At the HSE06 level, Zn and Si co-doped wurtzite Al0.75Sc0.25N (2.08% and 2.08% of cation sites, respectively) (zero pressure, one Al34Sc12SiZnN48 SQS, single-domain state) (remark: not checked against measurements) shows a stiffness coefficient C11 of 331 GPa, a stiffness coefficient C12 of 146 GPa, a stiffness coefficient C13 of 129 GPa, a stiffness coefficient C33 of 254 GPa and a stiffness coefficient C44 of 105 GPa. At the LDA level, Mg,Nb-codoped polar orthorhombic ZrO2 (Pca2₁) with 3.12% Mg and 6.25% Nb on the cation sites (zero stress, single Zr29Nb2MgO64 SQS, single domain, axis 1 ∥ long axis, axis 3 ∥ P (fluorite reference)) (remark: not checked against measurements) shows a stiffness coefficient C11 of 391 GPa, a stiffness coefficient C22 of 385 GPa, a stiffness coefficient C33 of 367 GPa, a stiffness coefficient C23 of 128 GPa, a stiffness coefficient C13 of 122 GPa and a stiffness coefficient C12 of 159 GPa. According to LDA, Ca and Ge co-doped wurtzite AlN (12.5% and 12.5% of cation sites, respectively) (zero pressure, one Al36Ca6Ge6N48 SQS, single-domain state) (remark: not checked against measurements) has a stiffness coefficient C11 of 318 GPa, a stiffness coefficient C12 of 136 GPa, a stiffness coefficient C13 of 110 GPa, a stiffness coefficient C33 of 303 GPa and a stiffness coefficient C44 of 91 GPa. According to PBEsol, wurtzite-type GaN with scandium substituted on 25% of the cation sites ((0001)-oriented film at -3% biaxial strain, single Ga36Sc12N48 special quasirandom structure, monodomain) (remark: not checked against measurements) has a stiffness coefficient C11 of 315 GPa, a stiffness coefficient C12 of 162 GPa, a stiffness coefficient C13 of 128 GPa, a stiffness coefficient C33 of 325 GPa and a stiffness coefficient C44 of 62 GPa. At the r2SCAN level, cation-deficient wurtzite AlN with 4.17% of cation sites vacant to compensate O on 12.5% of anion sites (Al46N42O6 periodic cell, no epitaxial constraint, relaxed lattice, free of domain walls) (remark: not checked against measurements) shows a stiffness coefficient C11 of 368 GPa, a stiffness coefficient C12 of 126 GPa, a stiffness coefficient C13 of 100 GPa, a stiffness coefficient C33 of 349 GPa and a stiffness coefficient C44 of 113 GPa. According to r2SCAN+rVV10, Pca2₁ Hf0.5Zr0.5O2 with 3.12% Mn on cation sites, compensated by vacancies on 1.56% of O sites (zero stress, single Zr16Hf15MnO63 SQS, single domain, axis 1 ∥ long axis, axis 3 ∥ P (fluorite reference)) (remark: not checked against measurements) has a stiffness coefficient C11 of 377 GPa, a stiffness coefficient C22 of 387 GPa, a stiffness coefficient C33 of 385 GPa, a stiffness coefficient C23 of 128 GPa, a stiffness coefficient C13 of 115 GPa and a stiffness coefficient C12 of 147 GPa. At the r2SCAN level, wurtzite Al0.75Sc0.25N with Mg on 2.08% of the cation sites and Zr on 2.08% of the cation sites (stress-free, one quasi-random Al34Sc12ZrMgN48 cell, single domain) (remark: not checked against measurements) shows a stiffness coefficient C11 of 321 GPa, a stiffness coefficient C12 of 144 GPa, a stiffness coefficient C13 of 127 GPa, a stiffness coefficient C33 of 244 GPa and a stiffness coefficient C44 of 103 GPa. According to r2SCAN, polar orthorhombic (Pca21) HfO2 with Ti on 9.38% of the cation sites (zero stress, single Hf29Ti3O64 SQS, single domain, axis 1 ∥ long axis, axis 3 ∥ P (fluorite reference)) (remark: not checked against measurements) has a stiffness coefficient C11 of 269 GPa, a stiffness coefficient C22 of 388 GPa, a stiffness coefficient C33 of 384 GPa, a stiffness coefficient C23 of 111 GPa, a stiffness coefficient C13 of 57 GPa and a stiffness coefficient C12 of 91 GPa.